DFT results

Calculations on the 180° DW on (31-40) in wurtzite-type ZnO (an IDB* broken by a kink at every 3.5 cells, which steps forward by shifting these kinks along, with both directions across the polar axis strained by -3%) with r²SCAN+rVV10 yield a mean bond length of Zn (inside a domain) of 1.948 Å, a mean bond length of Zn (at the wall) of 1.943 Å and a mean bond length of Zn (at the moving wall's transition state) of 1.941 Å.